Simulation summary

When La$_{2}$Mn$_{3}$Sb$_{3}$O$_{14}$ [C2/m] is calculated with hybrid DFT (HSE06), the calculated band-gap energy is 2.4 eV.
We ran hybrid DFT (HSE06) on CaMgBi [I4/mmm] and found that its calculated band-gap energy is 0.0 eV.